Calculated properties

- bare tetragonal SrTiO3(001), TiO2-ended, ordered monolayer of the thiol C6H6S (R-SH → RS* + H*, R = phenyl, H* on a surface anion), Γ = 4.95 molecules nm⁻², 3/cell: rev-vdW-DF2 (remark: not every molecule is bonded to the surface; protons moved, so the layer isn't quite the equation's product) mean number of bonds to the surface 1 per molecule, mean bond length from the molecule's S to the surface's Ti 2.40 Å, bond length from the molecule's C to the surface's Ti 2.81 Å